Computed values

- wurtzite-stannite Ag2S4SnZn: GGA-PBE mean electron mass 0.11 electron masses
- AsIn4PSb2 (No. 6): MS2 theoretical band gap 0.00 eV